First-principles data

Q: What does r²SCAN+rVV10 give for an N atom (bonded to 2 C and Si, and to Ru of the surface) of intact adsorbed SiH3(NMe2) on clean RuAl(110) (coverage 1.00 × 10¹⁴ cm⁻²) (remark: at best metastable, as a reacted form is lower)?
A: The bond length N-C is 1.49 Å, the bond length N-Si is 1.79 Å, the bond length N-Ru (to the surface) is 2.31 Å and the height above the adsorbate-free surface's top heavy atom is 2.5 Å.

Task: estimate the r²SCAN+rVV10 result for an N atom (in C2H8NSi; bonded to 2 C and Si, and to Mo of the surface) of reacted SiH3(NMe2) (split into C2H8NSi (on Mo and O) and H (on Mo)) on (110) surface of molybdenum with a 2×1 superstructure of oxygen in threefold hollows at half-monolayer coverage (coverage 0.89 × 10¹⁴ cm⁻²) (remark: other products may be lower).
Answer: bond length N-C 1.48 Å, bond length N-Si 1.76 Å, bond length N-Mo (to the surface) 2.63 Å and height above the adsorbate-free surface's top heavy atom 1.5 Å

Task: estimate the r²SCAN+rVV10 result for an N atom (in C6H18N3Ti; bonded to 2 C and Ti, and to Ru of the surface; one of 2 alike) of the adsorbed product of the step Ti(NMe2)4 → Ti(NMe2)3* + NMe2* on clean Ru(0001) surface (coverage 0.99 × 10¹⁴ cm⁻²) (remark: the product may have lower forms).
Answer: bond length N-C 1.46 Å, bond length N-Ti 2.04 Å, bond length N-Ru (to the surface) 2.19 Å and height above the adsorbate-free surface's top heavy atom 2.3 Å

Q: What does r²SCAN+rVV10 give for an N atom (in C4H13N2Si; bonded to 2 C and Si) of the adsorbed product of the step O-H* + SiH(NMe2)3 → O-SiH(NMe2)2* + HNMe2 on α-cristobalite SiO2(101) with 4.9 Q³ silanols/nm² (coverage 0.61 × 10¹⁴ cm⁻²) (remark: the product may have lower forms)?
A: The bond length N-C is 1.45 Å, the bond length N-Si is 1.69 Å and the height above the adsorbate-free surface's top heavy atom is 2.2 Å.

Q: What does r²SCAN+rVV10 give for an N atom (in C2H6N; bonded to 2 C, and to 2 Al of the surface) of the adsorbed product of the step SiMe3* → SiMe2* + Me* (earlier: SiMe3(NMe2) dissociates at its bond to NMe2) on clean Al(111) surface (coverage 0.91 × 10¹⁴ cm⁻²) (remark: the product may have lower forms)?
A: The bond length N-C is 1.48 Å, the bond length N-Al (to the surface) is 2.00 Å and the height above the adsorbate-free surface's top heavy atom is 2.3 Å.

Q: What does r²SCAN+rVV10 give for an N atom (bonded to 2 C and Si, and to Rh of the surface) of intact adsorbed SiMe3(NMe2) on clean Rh(111) surface (coverage 1.01 × 10¹⁴ cm⁻²)?
A: The bond length N-C is 1.48 Å, the bond length N-Si is 1.83 Å, the bond length N-Rh (to the surface) is 2.25 Å and the height above the adsorbate-free surface's top heavy atom is 2.4 Å.

Q: What does r²SCAN+rVV10 give for an N atom (bonded to 2 C and Hf) of intact adsorbed Hf(NMe2)4 on clean TiN(100) (coverage 0.86 × 10¹⁴ cm⁻²)?
A: The bond length N-C is 1.45 Å, the bond length N-Hf is 2.10 Å and the height above the adsorbate-free surface's top heavy atom is 4.5 Å.

Task: estimate the r²SCAN+rVV10 result for an N atom (in C2H6N; bonded to 2 C, and to 2 W of the surface) of the adsorbed product of the step SiMe3* → SiMe2* + Me* (earlier: SiMe3(NMe2) dissociates at its bond to NMe2) on clean W(110) surface (coverage 0.88 × 10¹⁴ cm⁻²) (remark: the product may have lower forms).
Answer: bond length N-C 1.47 Å, bond length N-W (to the surface) 2.21 Å and height above the adsorbate-free surface's top heavy atom 1.8 Å

Task: estimate the r²SCAN+rVV10 result for an N atom (bonded to 3 C, and to Hf of the surface) of intact adsorbed NMe3 on amorphous HfO2 surface with OH at an areal density of 6.7 nm⁻² (coverage 0.84 × 10¹⁴ cm⁻²) (remark: one small patch, and a learned potential made the glass).
Answer: bond length N-C 1.47 Å, bond length N-Hf (to the surface) 2.56 Å and height above the adsorbate-free surface's top heavy atom -1.0 Å

Task: estimate the r²SCAN+rVV10 result for an N atom (in C2H6N; bonded to 2 C, and to Si of the surface) of reacted Ta(NMe2)5 (split into C6H18N3Ta (on Si) and 2 × C2H6N (on Si)) on adsorbate-free Si(100) with buckled Si-Si dimers in a p(2×2) arrangement (coverage 0.85 × 10¹⁴ cm⁻²) (remark: other products may be lower).
Answer: bond length N-C 1.45 Å, bond length N-Si (to the surface) 1.75 Å and height above the adsorbate-free surface's top heavy atom 1.3 Å

Task: estimate the HSE06 at r²SCAN's lattice result for a N–O defect pair (N_i–O_i) in 4H-SiC (4H structure, net charge -1, Cs-symmetric geometry).
Answer: bond length N-C (at the defect) 1.413 Å and bond length O-C (at the defect) 1.415 Å

Q: What does r²SCAN+rVV10 give for an N atom (in C6H14NSi; bonded to 2 C and Si) of reacted SiH3(NiPr2) (split into C6H14NSi (on Ir) and 3 × H (on Ir)) on clean Ir(111) surface (coverage 0.98 × 10¹⁴ cm⁻²) (remark: other products may be lower)?
A: The bond length N-C is 1.48 Å, the bond length N-Si is 1.68 Å and the height above the adsorbate-free surface's top heavy atom is 3.4 Å.

Q: What does r²SCAN+rVV10 give for an N atom (in C6H18N3Si; bonded to 2 C and Si) of reacted SiH(NMe2)3 (split into C6H18N3Si (on Co and Si) and H (on Co)) on bare CoSi2(111), ending in a Si-Co-Si trilayer (coverage 0.91 per nm²) (remark: other products may be lower)?
A: The bond length N-C is 1.45 Å, the bond length N-Si is 1.73 Å and the height above the adsorbate-free surface's top heavy atom is 3.1 Å.

Task: estimate the r²SCAN+rVV10 result for an N atom (in C9H24HfN3; bonded to 2 C and Hf, and to Zr of the surface; one of 2 alike) of the adsorbed product of the step O-H* + Hf(NEtMe)4 → O-Hf(NEtMe)3* + HNEtMe on OH-terminated m-ZrO2(-111) (4.5 bridging OH nm⁻²) (coverage 0.75 × 10¹⁴ cm⁻²) (remark: the product may have lower forms).
Answer: bond length N-C 1.47 Å, bond length N-Hf 2.16 Å, bond length N-Zr (to the surface) 2.52 Å and height above the adsorbate-free surface's top heavy atom 1.0 Å